Simulation summary

HSE run on C8H8EuNO9 (#2) finished: theoretical least direct gap = 2.71 eV
HSE run on EuHI (#129) finished: theoretical least direct gap = 2.58 eV, theoretical band gap with spin-orbit coupling = 2.36 eV